Simulation summary

Compound	Symmetry	Case	Functional	Remark	Result	expt.
Ba$_2$Au$_4$ZnGa$_3$	#21	Si substituting for Ga (Si$_{Ga}$) (4-fold site), 1 of 9 replaced	PBEsol	-	average DOS within approximately ±0.4 eV of the Fermi level 0.495 states/eV per atom	-
Ba$_2$CuP$_2$O$_8$ (0 0 1)	#12	d$_{slab}$ = 6.6 Å	r2SCAN	not the ground state	ionisation energy 5.44 eV	-
Pt2NiZn	I4/mmm	-	WC	-	average DOS within approximately ±0.2 eV of the Fermi level 1.041 states/eV per atom; mean magnitude of the group velocity on the Fermi surface 2.611 10⁵ m/s; spin polarisation near the Fermi level -60.05 %; largest atomic spin magnetic moment 0.708 μ_B	-
CaMgGa$_2$	#123	-	r2SCAN	-	lattice parameter a 3.457 angstrom; lattice parameter c 7.031 angstrom	-
delta′-niobium nitride	-	Co substituting for Nb (Co$_{Nb}$), 1 of 24 replaced	r2SCAN	-	lattice parameter a 2.968 angstrom; lattice parameter c 5.558 angstrom; average distance from the dopant site to its 6 nearest neighbors 2.222 angstrom; relative variation of the volume per atom -0.528 %	-
Zr$_3$ZnN (1 1 0)	#63	d$_{slab}$ = 12.7 Å	r2SCAN	-	surface energy 2.13 J m-2	-
strontium nickelate (10$\bar{1}$0)	#186	d$_{slab}$ = 9.3 Å	PET-OMAD-S+D3(BJ) (machine-learned potential)	-	surface energy 0.99 J m-2	-
ZrRuIn	-	(010)-oriented film, film thickness ca. 12 Å, Miller indices {001} referred to the underlying tetragonal lattice	TASK	-	work function Φ 3.57 eV	-
AgFeZr$_2$F$_{11}$	#12	Hf substituting for Zr (Hf$_{Zr}$), 1 of 4 replaced	r2SCAN+rVV10	-	total spin moment per cell 8 μ_B; largest atomic spin magnetic moment 3.563 μ_B	-
Ta$_4$Ru$_3$Al (1 1 0)	#123	d$_{slab}$ = 10.6 Å	HSE06	-	work function Φ 4.55 eV	-
Mg$_2$RuGa	#194	-	r2SCAN-L	doubtful: it includes the strain energy of another functional's geometry	formation energy per atom -0.21 eV per atom	-
Sc$_3$Ir$_2$Ga$_3$	#157	Hf substituting for Sc (Hf$_{Sc}$), 1 of 9 replaced	r2SCAN	-	lattice parameter a 7.046 angstrom; lattice parameter c 3.320 angstrom; average distance from the dopant site to its 4 nearest neighbors 2.690 angstrom; relative variation of the volume per atom -0.124 %	-
Zr$_2$Ti$_2$CrN$_5$ (1 1 0)	#107	d$_{slab}$ = 6.6 Å	r2SCAN	not the ground state	work function Φ 2.59 eV	-
Mo$_5$RuPtAl	#25	-	LDA	-	average DOS within approximately ±0.4 eV of the Fermi level 0.629 states/eV per atom	-
FePd$_2$O$_6$	-	neutral Pd-on-Fe antisite (Pd$_{Fe}$) in a sheet, supercell size: 36 atoms	HSE06	doubtful: the run may have ended in a false, metastable or unconverged electronic or spin state	ionisation energy 9.09 eV	-
Fe$_6$Co$_2$PdNi$_3$	#10	-	TM	-	average DOS within approximately ±0.4 eV of the Fermi level 0.873 states/eV per atom; spin polarisation near the Fermi level -48.78 %; largest atomic spin magnetic moment 2.678 μ_B	-
PdAgZn$_2$ (1 1 0)	#123	d$_{slab}$ = 8.0 Å	r2SCAN	-	work function Φ 4.47 eV	-
Ta$_2$W$_3$TiC$_6$	#99	vanadium substituting for Ta (site 2 of 2), 1 of 8 replaced	PBEsol	-	ΔE$_{sub}$ 0.13 eV	-
Zr$_4$Se$_2$TeS$_5$	#8	-	vdW-DF-cx	doubtful: it includes the strain energy of another functional's geometry	formation energy per atom -1.63 eV per atom	-
Ag$_4$SnSe$_5$ (0 0 1)	#87	d$_{slab}$ = 5.5 Å	LDA	-	average DOS within approximately ±0.2 eV of the Fermi level 0.571 states/eV per atom	-
Hf$_5$Zn$_3$ (1 1 0)	#123	d$_{slab}$ = 11.3 Å	r2SCAN	-	average DOS within approximately ±0.2 eV of the Fermi level 0.803 states/eV per atom	-
Pd$_8$AuSn$_6$	#148	Zn substituting for Pd (Zn$_{Pd}$) (12-fold site), 1 of 16 replaced	HSE06	-	average DOS within approximately ±0.4 eV of the Fermi level 0.280 states/eV per atom	-
MnFeGe	#59	-	PBEsol+SOC	-	average DOS within approximately ±0.2 eV of the Fermi level 0.595 states/eV per atom; largest atomic spin magnetic moment 2.890 μ_B; magnitude of the largest atomic orbital magnetic moment 0.057 μ_B	-
KNa$_2$Sb (1 1 0)	#225	d$_{slab}$ = 10.9 Å	vdW-DF-cx	-	electron affinity χ 2.03 eV	KNa2Sb (Fm-3m): electron affinity = 1 eV